Computed values

CsHg2InSe4 (space group I222) was studied in r2SCAN (remark: doubtful), where its hole mass (harmonic mean over directions) equals 1.436 m_e.

Within r2SCAN, Al1 Nb1 O4 (space group C2/c) is found to have a hole mass (harmonic mean over directions) of 1.150 m_e.

Within WC, O7 Pb1 Sr1 Ta2 (space group C2) is found to have a hole mass (harmonic mean over directions) of 0.767 m_e.

Hg1 O3 V1 (space group P-1) was studied in LDA (remark: doubtful), where its hole mass (harmonic mean over directions) equals 0.993 m_e.

Within HSEsol, Cl3 F1 H2 Na6 (space group Cm) is found to have a hole mass (harmonic mean over directions) of 2.191 m_e and an energy of mixing from Na3HF2 and Na3HCl2 in the P-3m1 structure of 30.68 meV/atom.

Within r2SCAN+SOC, Cd3 Pb1 S4 (space group Cm) is found to have a hole mass (harmonic mean over directions) of 0.946 m_e.

Hg2 Se5 Zn3 (space group Imm2) was studied in r2SCAN, where its hole mass (harmonic mean over directions) equals 0.166 m_e.

Within r2SCAN, TaV5N10 (space group Cm) (remark: doubtful) is found to have a hole mass (harmonic mean over directions) of 0.868 m_e.